According to r2SCAN+rVV10, Ag2CdSiS3Se(010) (#8) (7.8 Å thick film) has a surface energy of 0.55 J/m2.
At the LDA level, Ti3Ir(010) (#71) (8.8 Å thick film) (remark: doubtful: it includes the strain energy of another functional's geometry) shows a surface energy of 2.58 J/m2.